First-principles data

* TiO2 [Fd-3m], temperature: 300: Boltzmann equation in r²SCAN mean width of the phonons, as a share of their frequency, at 300 K by the Boltzmann equation in r2SCAN 47.4 %